Simulation summary

[N12] AlAgSiS4 [I-4], +1% biaxial strain in the (001) plane: lowest ω_opt(Γ) (< 0 if imaginary) = 68.42 cm⁻¹, ⟨ε_∞⟩ = 4.983, long-wavelength index of refraction (isotropic average) = 2.232, optical birefringence (extraordinary minus ordinary) = -0.021
[HSEsol] Mo4TiNb2 [R3m]: theoretical VBM–CBM gap = 0.00 eV
[HSEsol] AlZn2SrGe [Fmm2]: average volume per atom = 20.0 A^3/atom
[r2SCAN+rVV10] Ni2Nb [P6/mmm]: average volume per atom = 12.9 A^3/atom
[AM05] BiNbHf2 [P4/mmm] (remark: without LO-TO splitting): highest-frequency Γ mode without LO–TO splitting = 197 cm⁻¹
[rev-vdW-DF2] InBa3O [Pm-3m], +2% biaxial strain in the (001) plane: DOS near E_F (about ±0.2 eV) = 0.952 states/eV per atom
[r2SCAN] Pd4Ru2Sc3Zr3 [I4/mmm], +0.8% biaxial strain in the (110) plane (remark: without LO-TO splitting): highest-frequency Γ mode without LO–TO splitting = 259 cm⁻¹
[HSE06] GaInCu2O4 [P2/m]: theoretical smallest valence-to-conduction band gap at the same k-point = 2.077 eV
[HSE12+SOC] CuTaHf [P4/mmm]: theoretical VBM–CBM gap = 0.00 eV
[PBEsol] ordered Si0.5Ge0.25Sn0.25 [P3m1], at 0.5 GPa: DOS near E_F (about ±0.2 eV) = 0.152 states/eV per atom, average Fermi velocity = 3.893 10⁵ m/s
[PBEsol] Pd2K4S5O [Cm]: bulk modulus K = 36 GPa
[r2SCAN] Cd4ZnS3Te2 [P1] (remark: doubtful): ⟨ε_∞⟩ = 6.517, long-wavelength index of refraction (isotropic average) = 2.553